| Crystal | System | Theory | Remark | Result |
|---|---|---|---|---|
| glassy Ga₂O₃ | O atom (bonded to 3 Ga; 3.91 Å from the defect) at interstitial H (charge +1; as a hydroxyl; nearest metals Ga at 2.4 Å, Ga at 2.5 Å, Ga at 2.6 Å, Ga at 2.7 Å and Ga at 3.2 Å) | r²SCAN | such values missed their lab check; a learned potential made the glass | ¹⁷O C_Q 4.94 MHz; quadrupolar asymmetry 0.61 |
| amorphous WO3 with 4.1 OH per nm² (a model of tungsten's native oxide) | reaction Ru(dmbd)(CO)3 → Ru(dmbd)(CO)2* + CO (Ru(dmbd)(CO)3 = tricarbonyl(2,3-dimethylbutadiene)ruthenium), 1.46 nm² cell, gas at 10 Pa | transition-state theory on HSE06-D3(BJ)//r²SCAN+rVV10 | r2SCAN+rVV10 missed its lab check on sticking probabilities; a lower path may exist; one patch of a glass that a learned potential made | log10 of the net turnover frequency in s⁻¹ at 150 °C, neglecting competing reactions -11.4; log10 of the net turnover frequency in s⁻¹ at 250 °C, neglecting competing reactions -9.4; log10 of the net turnover frequency in s⁻¹ at 350 °C, neglecting competing reactions -8.1; log10 of the net turnover frequency in s⁻¹ at 450 °C, neglecting competing reactions -7.0 |
| antiparallel CdBr₂/InSe heterobilayer with AbbA BaC stacking (CdBr₂ on top) | stacking sequence read from the bottom up, capital letters denote anions, lattice-matched by strain | r²SCAN+rVV10 | not checked against measurements | interlayer spacing d (between the facing atomic planes) 3.189 Å; electrostatic potential difference (vacuum above minus vacuum below) 64.5 mV; interlayer shear mode of rigid layers 12.7 cm⁻¹; wavenumber of the rigid-layer breathing mode 24.9 cm⁻¹; net number of electrons transferred per unit area from the lower layer to the upper layer -1.67 ×10¹² cm⁻² |
| the gas-phase reaction GaH2(OEt) → GaH3 + MeCHO | - | CCSD(T)//PBE0-D3(BJ) | not checked against measurements; the saddle lies below the separated products | single-step barrier height in enthalpy at 298 K 127.6 kJ/mol |